amorphous 1:1:4 indium-gallium-zinc oxide, O atom (bonded to 1 Ga and 2 Zn; 3.25 Å from the defect) at an O vacancy (charge 0; the missing O was bonded to 1 Ga and 2 Zn; nearest metals Zn at 1.5 Å, Ga at 1.6 Å, Zn at 1.8 Å, Zn at 3.4 Å and In at 3.6 Å); r²SCAN (remark: such values missed their lab check; a learned potential made the glass); quadrupole coupling C_Q of ¹⁷O 5.43 MHz; field-gradient asymmetry η 0.61
GaAs [F-43m], ordered Sb-for-As substitution (1 per 8 As sites), neutral Ga8As7Sb supercell, space group F-43m, (111)[11-2] shear, all other stress components relaxed; r²SCAN; strain normal to the plane (at 1.4% shear strain) 0.0 %; strain normal to the plane (at 3.5% shear strain) 0.0 %; strain normal to the plane (at 7% shear strain) 0.1 %; strain normal to the plane (at 10.5% shear strain) 0.1 %; strain normal to the plane (at 14% shear strain) 0.2 %; strain normal to the plane (at 17.5% shear strain) 0.2 %
c-BN, Ni interstitial (Ni_i), uncharged defects, concentration 1×10^20 cm^-3; HSE06 (partly with r2SCAN force constants) + T-matrix and Boltzmann transport (remark: the same calculation in r2SCAN missed its lab check); mean phonon-defect scattering rate (3 THz) 120 ns⁻¹; mean phonon-defect scattering rate (4 THz) 140 ns⁻¹; mean phonon-defect scattering rate (6 THz) 220 ns⁻¹; mean phonon-defect scattering rate (8 THz) 70 ns⁻¹; mean phonon-defect scattering rate (12 THz) 170 ns⁻¹; mean phonon-defect scattering rate (16 THz) 190 ns⁻¹
AlI2(ads) on Al3Sc(111) with Al/Sc termination; rev-vdW-DF2; shortest bond from adsorbate Al to surface Al 2.59 Å; shortest bond from adsorbate Al to surface Sc 2.99 Å; shortest bond from adsorbate I to surface Sc 3.17 Å; longest Al-I bond length within the adsorbate 2.67 Å
alpha-quartz SiO2 [P3_221], Au interstitial (Au_i), charge 0, spin 1/2, about C1 symmetry, nucleus: Au with 4 O at 2.33 to 2.65 Å and 1 Si at 2.42 Å, part of the defect and with the most spin; r2SCAN on HSE06 geometries (remark: this charge is never the stable one); net spin on the atom (in its Voronoi cell) 0.413 electrons
Ru(0001) surface carrying 11.9 adsorbed fluorine atoms per nm², with no termination before adsorption, removal of one surface atom as RuF5(g), A = 0.76 nm² per surface cell; rev-vdW-DF2//r2SCAN+rVV10 (remark: not checked against measurements; an upper bound); removal energy (at the easiest site found, with any ligands taken from the surface) 6.10 eV
(Gd,Si):HfO2, tetragonal P42/nmc, 6.25% Gd plus 3.12% Si cation-site substitution with compensating vacancies on 1.56% of O sites, stress-free, Hf29Gd2SiO63 SQS supercell, one configuration; GGA-PBEsol (remark: not checked against measurements; the cell is held, and may deform if free); mean optical permittivity 5.07
Al7ScN8 [Cm], Zn-for-Sc substitution (Zn_Sc), ordered alloy; r2SCAN with HSE06 band edges + a polaron self-interaction correction (remark: the host's gap may be too narrow; this method missed its lab check); transition level above valence band (0/-1) 1.45 eV; transition level below conduction band (0/-1) 3.89 eV